First-principles data

A neutral P vacancy (site 3 of 4) in Ta3NbP4 (space group Pmm2) (32-atom cell) was studied in HSE12s, where its density of states within about 0.4 eV of the Fermi level equals 0.226 states/eV per atom.
Ta3W5 (space group Im-3m) was studied in GGA-PBEsol, where its density of states within about 0.4 eV of the Fermi level equals 0.534 states/eV per atom, its shear modulus (Hill average) equals 110.0 GPa, its Young's modulus (Hill average) equals 291.7 GPa, its elastic constant C11 equals 445.8 GPa, its elastic constant C12 equals 196.2 GPa and its elastic constant C44 equals 101.1 GPa.
CrTiAs (space group P$\bar{6}$2m, no. 189) was studied in HSE06, where its density of states within about 0.4 eV of the Fermi level equals 0.454 states/eV per atom.
A neutral vacancy on the Y sublattice (site 2 of 2) in Al$_{5}$Y$_{4}$La (space group P4/mmm, no. 123) (40 atoms/cell) was studied in v2-sregTM, where its density of states within about 0.4 eV of the Fermi level equals 0.555 states/eV per atom.
Within OFR2, an In dopant on a Pt site in L12 SnPt$_{3}$ (space group Pm$\bar{3}$m, no. 221) (1/24 substitution) is found to have a density of states within about 0.4 eV of the Fermi level of 0.381 states/eV per atom.
Within GGA-PBEsol, a Mn dopant on a vanadium site (8-fold site) in W$_{4}$V$_{5}$ (space group I4/mmm, no. 139) (1/15 substitution) is found to have a density of states within about 0.4 eV of the Fermi level of 0.924 states/eV per atom.
An As dopant on a Cr site in Cr$_{3}$Si (space group Pm$\bar{3}$n, no. 223) (1/24 substitution) was studied in r²SCAN, where its density of states within about 0.4 eV of the Fermi level equals 0.689 states/eV per atom.
Within LDA, a Ca dopant on a Mg site in Rh$_{6}$WMg (space group P4/mmm, no. 123) (1/4 substitution) is found to have a density of states within about 0.4 eV of the Fermi level of 0.886 states/eV per atom.
Within BLYP, As substituting for O (site 2 of 2) in Cu4O3 (space group I41/amd) (16.7% As) is found to have a density of states within about 0.4 eV of the Fermi level of 0.411 states/eV per atom, a net spin moment of the cell of 0.000 μB and a largest spin moment on one atom of 0.000 μB.
Within GGA-PBEsol, a neutral vacancy on the Cu sublattice (next to 4 Al and 8 Pt) in AlCu$_{2}$Pt$_{4}$Ru (space group P4/mmm, no. 123) (32 atoms/cell) is found to have a density of states within about 0.4 eV of the Fermi level of 0.939 states/eV per atom.
A Rh dopant on a Fe site in Fe$_{2}$ZrSr$_{3}$O$_{9}$ (space group P$\bar{3}$m1, no. 164) (1/6 substitution) was studied in AM05, where its density of states within about 0.4 eV of the Fermi level equals 0.247 states/eV per atom, its spin polarisation near the Fermi level equals -17.28 %, its net spin moment of the cell equals 18.36 μB and its largest spin moment on one atom equals 3.274 μB.
Within N12, a Sn dopant on an As site (next to 1 Al and 3 Ga) in AlGa$_{5}$N$_{3}$As$_{3}$ (space group P31m, no. 157) (1/9 substitution) is found to have a density of states within about 0.4 eV of the Fermi level of 0.176 states/eV per atom.
A Ta dopant on an Al site in Al$_{2}$NiO$_{4}$ (space group I4$_{1}$/amd, no. 141) (1/8 substitution) was studied in rev-vdW-DF2, where its density of states within about 0.4 eV of the Fermi level equals 0.373 states/eV per atom, its spin polarisation near the Fermi level equals -99.20 %, its net spin moment of the cell equals 6 μB and its largest spin moment on one atom equals 1.409 μB.
Within r²SCAN, a neutral Ta-on-Mo antisite in MoNbTaP$_{3}$ (space group Amm2, no. 38) (30 atoms/cell) is found to have a density of states within about 0.4 eV of the Fermi level of 0.287 states/eV per atom.
Within GGA-PBEsol, a Pt dopant on a Cu site (next to 3 Ca and 6 Mg) in CuMgCa (space group P31m, no. 157) (1/18 substitution) is found to have a density of states within about 0.4 eV of the Fermi level of 0.601 states/eV per atom.
A K dopant on an Y site in YB$_{6}$ (space group Pm$\bar{3}$m, no. 221) (1/4 substitution) was studied in N12, where its density of states within about 0.4 eV of the Fermi level equals 0.086 states/eV per atom.
A Pd dopant on a Cu site in CuBaSi (space group P$\bar{6}$m2, no. 187) (1/12 substitution) was studied in MS0, where its density of states within about 0.4 eV of the Fermi level equals 0.658 states/eV per atom.
A Ge dopant on an Al site (2-fold site) in Al$_{3}$Rh (space group P4$_{2}$/mnm, no. 136) (1/24 substitution) was studied in GGA-PBEsol, where its density of states within about 0.4 eV of the Fermi level equals 0.237 states/eV per atom.
Ru$_{5}$V$_{4}$Zr (space group P4/mmm, no. 123) was studied in HISS, where its density of states within about 0.4 eV of the Fermi level equals 0.699 states/eV per atom.
A neutral vacancy on the Pd sublattice (next to 4 Cu, 6 Pd and 4 Zn) in Zn$_{2}$CuPd$_{3}$ (space group P4/mmm, no. 123) (24 atoms/cell) was studied in LDA, where its density of states within about 0.4 eV of the Fermi level equals 0.297 states/eV per atom.
Within r²SCAN, Ta$_{2}$ZrC$_{3}$ (space group I4/mmm, no. 139) is found to have a density of states within about 0.4 eV of the Fermi level of 0.287 states/eV per atom.
An O dopant on a S site in NiAs-type TiS (1/18 substitution) was studied in LDA, where its density of states within about 0.4 eV of the Fermi level equals 0.644 states/eV per atom.
CaCu5-type Pt$_{5}$Sr was studied in r²SCAN, where its density of states within about 0.4 eV of the Fermi level equals 0.645 states/eV per atom.
Within GGA-PBEsol, a neutral Al vacancy in Mg6ZnAl (space group P-6m2) (48-atom cell) (remark: doubtful) is found to have a density of states within about 0.4 eV of the Fermi level of 0.361 states/eV per atom.